With SCAN+rVV10, we obtain for a Sn_{Co} center in Ca₃ScCoO₆ in R3̄c (site fraction 1/4) a calculated widest gap in the density of states around EF of 2.000 eV and a calculated energy separation between the highest filled and lowest empty states of 0.000 eV.
Experiment gives AlAs (F-43m) an ionisation energy of 6 eV. With HSE06@PBE, we obtain for the (110) surface of zinc-blende AlAs in F-43m (12.1 Å film) an IP of 5.73 eV.